We ran SevenNet-0 (machine-learned potential) on tetragonal Co3 Fe2 Mn2 Pt7 (P4mm) and found that its Hill shear modulus is 50.22 GPa, its Hill-averaged Young's modulus is 125.9 GPa, its C11 is 109.8 GPa, its C12 is 64.16 GPa, its C13 is 59.24 GPa and its C33 is 204.4 GPa. We ran PET-OMAD-S (machine-learned potential) on Zr2Nb3C2N3 (Cm) and found that its Hill shear modulus is 142.1 GPa and its Hill-averaged Young's modulus is 360.3 GPa. When Sr2ZrRuO6 (C2/m) is calculated with SevenNet-0 (machine-learned potential), the Hill shear modulus is 50.80 GPa, the Hill-averaged Young's modulus is 137.3 GPa, the VRH Poisson's ratio is 0.351, the longitudinal sound velocity v_l (polycrystalline) is 6.228 km s⁻¹, the speed of sound (shear waves, polycrystal) is 2.981 km s⁻¹ and the Debye temperature from elastic wave velocities is 419.5 K. When rock-salt GeS (Fm-3m) is calculated with MS2, the Hill shear modulus is 51.64 GPa, the Hill-averaged Young's modulus is 124.5 GPa, the C11 is 191.8 GPa, the C12 is 9.73 GPa, the C44 is 34.66 GPa and the VRH Poisson's ratio is 0.205. When orthorhombic Al1 As5 Ga4 (Imm2) is calculated with GFN1-xTB (tight binding), the Hill shear modulus is 28.33 GPa and the Hill-averaged Young's modulus is 72.35 GPa. When orthorhombic Pt1 Ru5 (Pmmm) is calculated with PET-OMat-S (machine-learned potential), the Hill shear modulus is 170.0 GPa and the Hill-averaged Young's modulus is 425.2 GPa. We ran PET-OMat-S (machine-learned potential) on trigonal S3 Se1 Te2 Zn6 (P3m1) and found that its Hill shear modulus is 26.39 GPa, its Hill-averaged Young's modulus is 68.09 GPa, its C11 is 89.98 GPa, its C12 is 38.06 GPa, its C13 is 30.82 GPa and its C33 is 107.7 GPa. When zinc-blende CdS (F-43m) is calculated with r2SCAN, the Hill shear modulus is 17.06 GPa, the Hill-averaged Young's modulus is 46.85 GPa, the C11 is 73.65 GPa, the C12 is 55.34 GPa and the C44 is 25.86 GPa. In the lab, CdS (P63mc) shows a Young's modulus of 42 GPa. In the lab, CdS (hexagonal, P63mc) shows a shear modulus of 15 GPa (polycrystal, 293 K).